{"formula": "I₈Br₃Cl", "sg": "P1", "xc": "r2SCAN+D3(BJ)", "shear modulus (Hill average) [GPa]": 3.97, "Young's modulus (Hill average) [GPa]": 10.36, "highest zone-centre vibration of the computed cell [cm⁻¹]": 214.6, "energy of mixing from I2Br and I2Cl in the C2 structure [meV/atom]": 0.503, "Poisson's ratio (Hill average)": 0.306}
{"formula": "Rh₃IrAl₄", "sg": "P4/mmm", "xc": "MACE-MPA-0 (machine-learned potential)", "shear modulus (Hill average) [GPa]": 105.9, "Young's modulus (Hill average) [GPa]": 273.1, "elastic constant C11 [GPa]": 335.6, "elastic constant C12 [GPa]": 156.5, "elastic constant C13 [GPa]": 160.1, "elastic constant C33 [GPa]": 323.0}
{"formula": "FeNi5", "sg": "Cmmm", "xc": "EAM (force field)", "shear modulus (Hill average) [GPa]": 75.21, "Young's modulus (Hill average) [GPa]": 196.1, "Poisson's ratio (Hill average)": 0.304, "longitudinal speed of sound in a polycrystal [km/s]": 5.516, "transverse speed of sound in a polycrystal [km/s]": 2.928, "elastic Debye temperature [K]": 437.8}
{"formula": "In₄Bi₂SbSe", "sg": "I4̄2m", "xc": "SevenNet-0 (machine-learned potential)", "shear modulus (Hill average) [GPa]": 8.19, "Young's modulus (Hill average) [GPa]": 22.67, "elastic constant C11 [GPa]": 41.29, "elastic constant C12 [GPa]": 27.10, "elastic constant C13 [GPa]": 28.47, "elastic constant C33 [GPa]": 43.58}
{"formula": "TaCo2B4", "sg": "Immm", "xc": "PET-OMat-S (machine-learned potential)", "shear modulus (Hill average) [GPa]": 176.0, "Young's modulus (Hill average) [GPa]": 440.0, "Poisson's ratio (Hill average)": 0.250, "longitudinal speed of sound in a polycrystal [km/s]": 7.441, "transverse speed of sound in a polycrystal [km/s]": 4.296, "elastic Debye temperature [K]": 695.6}
{"formula": "Ti₄CN₃", "sg": "Pmmm", "xc": "PET-OMat-S (machine-learned potential)", "shear modulus (Hill average) [GPa]": 173.3, "Young's modulus (Hill average) [GPa]": 426.1, "Poisson's ratio (Hill average)": 0.230, "longitudinal speed of sound in a polycrystal [km/s]": 9.722, "transverse speed of sound in a polycrystal [km/s]": 5.760, "elastic Debye temperature [K]": 888.9}
{"formula": "Hg₄SSeTe₂", "sg": "Amm2", "xc": "GGA-PBEsol", "shear modulus (Hill average) [GPa]": 12.74, "Young's modulus (Hill average) [GPa]": 35.07, "Poisson's ratio (Hill average)": 0.377, "longitudinal speed of sound in a polycrystal [km/s]": 2.856, "transverse speed of sound in a polycrystal [km/s]": 1.269, "elastic Debye temperature [K]": 136.2}
{"formula": "Ga2Al2N3Sb", "sg": "Cmm2", "xc": "PET-OMAD-S (machine-learned potential)", "shear modulus (Hill average) [GPa]": 63.27, "Young's modulus (Hill average) [GPa]": 161.8, "Poisson's ratio (Hill average)": 0.278, "longitudinal speed of sound in a polycrystal [km/s]": 6.357, "transverse speed of sound in a polycrystal [km/s]": 3.523, "elastic Debye temperature [K]": 478.6}
{"formula": "BaSrZnAl", "sg": "R3m", "xc": "PET-OMat-S (machine-learned potential)", "shear modulus (Hill average) [GPa]": 6.43, "Young's modulus (Hill average) [GPa]": 17.48, "elastic constant C11 [GPa]": 35.02, "elastic constant C12 [GPa]": 23.22, "elastic constant C13 [GPa]": 12.74, "elastic constant C33 [GPa]": 25.64}
{"formula": "Li₂TlPO₄", "sg": "I4̄2m", "xc": "GGA-PBEsol", "shear modulus (Hill average) [GPa]": 12.39, "Young's modulus (Hill average) [GPa]": 34.96, "elastic constant C11 [GPa]": 97.14, "elastic constant C12 [GPa]": 69.33, "elastic constant C13 [GPa]": 41.91}
{"formula": "NiInBi", "sg": "P6₃mc", "xc": "PET-OMat-S (machine-learned potential)", "shear modulus (Hill average) [GPa]": 24.52, "Young's modulus (Hill average) [GPa]": 64.95, "elastic constant C11 [GPa]": 92.88, "elastic constant C12 [GPa]": 51.12, "elastic constant C13 [GPa]": 44.83, "elastic constant C33 [GPa]": 87.78}
{"formula": "ZnAl2SnO6", "sg": "P-3m1", "xc": "rev-vdW-DF2", "shear modulus (Hill average) [GPa]": 54.94, "Young's modulus (Hill average) [GPa]": 136.9, "elastic constant C11 [GPa]": 283.6, "elastic constant C12 [GPa]": 109.2, "elastic constant C13 [GPa]": 52.30, "elastic constant C33 [GPa]": 63.07}